First-principles data

| Formula | Space group | Functional | Result |
|---|---|---|---|
| InGeTe3 | P21/m | r2SCAN+rVV10 | partial DOS of In 5s states at E$_F$ per eV and In atom 0.026; partial DOS of In 5p states at E$_F$ per eV and In atom 0.051; partial DOS of Ge 4s states at E$_F$ per eV and Ge atom 0.18; partial DOS of Ge 4p states at E$_F$ per eV and Ge atom 0.10; partial DOS of Te 5s states at E$_F$ per eV and Te atom 0.009; partial DOS of Te 5p states at E$_F$ per eV and Te atom 0.36 |
| Gd$_2$Pt | Pnma | DFT (r2SCAN) | partial DOS of Gd 5d states at E$_F$ per eV and Gd atom 0.92; partial DOS of Gd 4f states at E$_F$ per eV and Gd atom 0.044; partial DOS of Pt 5d states at E$_F$ per eV and Pt atom 0.15 |
| Ti$_8$O$_2$N$_3$ | C2/m | DFT (r2SCAN) | partial DOS of Ti 3d states at E$_F$ per eV and Ti atom 0.84; partial DOS of O 2p states at E$_F$ per eV and O atom 0.082; partial DOS of N 2p states at E$_F$ per eV and N atom 0.075 |
| La$_2$Cu$_5$Zn | Cmcm | DFT (r2SCAN) | partial DOS of La 5d states at E$_F$ per eV and La atom 1.08; partial DOS of La 4f states at E$_F$ per eV and La atom 0.11; partial DOS of Cu 3d states at E$_F$ per eV and Cu atom 0.080; partial DOS of Zn 3d states at E$_F$ per eV and Zn atom 0.010 |